Computed values

When orthorhombic Li2O (Pnma, no. 62) is calculated with r²SCAN, the shear modulus G is 50.4 GPa and the Young's modulus is 125 GPa. As measured, Li2O (Fm-3m) has a Young's modulus of 140 GPa (ceramic). We ran PBE on rhombohedral Gd2Pt17 (R-3m, no. 166) and found that its shear modulus G is 77 GPa and its Young's modulus is 205 GPa. When rhombohedral Al2As2K2O7 (R-3m, no. 166) is calculated with r2SCAN+rVV10, the shear modulus G is 27 GPa and the Young's modulus is 70 GPa. We ran r²SCAN on cubic GeMg2 and found that its shear modulus G is 50 GPa and its Young's modulus is 115 GPa. As measured, GeMg2 (Fm-3m) has a shear modulus of 46.8 GPa (Voigt average from measured stiffnesses). When tetragonal Cs2F5Mn (P4/mmm, no. 123) is calculated with r²SCAN, the shear modulus G is 13 GPa and the Young's modulus is 33 GPa. We ran r2SCAN+rVV10 on KLaO2 (P63/mmc) and found that its shear modulus G is 35 GPa and its Young's modulus is 91 GPa. When hexagonal GaLaZn (P63mc, no. 186) is calculated with PBE, the shear modulus G is 40.4 GPa and the Young's modulus is 99 GPa. When hexagonal MoU2 is calculated with r²SCAN, the shear modulus G is 82 GPa and the Young's modulus is 215 GPa.